24R-SiC [R3m], Cd on Si's site by r²SCAN, against HSE06's band edges => donor CTL below the CB minimum 2.01 eV, acceptor level position above Ev 1.14 eV, depth of the deepest CTL from the closest band edge 1.14 eV, photon energy ħω_max at the maximum of the defect emission band 1.26 eV
Ca2Bi2O5 (calcium bismuth oxide) [P-1], interstitial H atom by r²SCAN, against HSE06's band edges => donor CTL below the CB minimum 0.87 eV, acceptor level position above Ev 2.88 eV, depth of the deepest CTL from the closest band edge 0.87 eV, formation energy of interstitial H⁺ with the Fermi level at the valence band maximum (H2 gas reference) -1.70 eV
ilmenite SnMgO3, Pd substituting for Sn by r²SCAN, against HSE06's band edges => donor CTL below the CB minimum 3.61 eV, acceptor level position above Ev 3.67 eV, depth of the deepest CTL from the closest band edge 0.90 eV
ordered In0.25Al0.75P [P-43m], Pb substituting for P by r²SCAN, against HSE06's band edges => donor CTL below the CB minimum 1.69 eV, acceptor level position above Ev 1.31 eV, depth of the deepest CTL from the closest band edge 1.10 eV
CaFe2O4-type Ga2CaO4, Na substituting for Ca by r²SCAN, against HSE06's band edges => donor CTL below the CB minimum 3.95 eV, acceptor level position above Ev 1.14 eV, depth of the deepest CTL from the closest band edge 1.14 eV
BaZn2O3 [Immm], interstitial Li by a hydrogen-like model (on r²SCAN's band mass) (remark: a hydrogen-like estimate) => donor CTL below the CB minimum 0.01 eV, depth of the deepest CTL from the closest band edge 0.01 eV
ordered In0.5Al0.5P [P-4m2], Pd substituting for In by r²SCAN, against HSE06's band edges => donor CTL below the CB minimum 1.84 eV, acceptor level position above Ev 0.99 eV, depth of the deepest CTL from the closest band edge 0.99 eV
CdCu2GeTe3Se [Cm], Zr substituting for Cu by a hydrogen-like model (on r²SCAN+rVV10's band mass) (remark: a hydrogen-like estimate) => donor CTL below the CB minimum 0.02 eV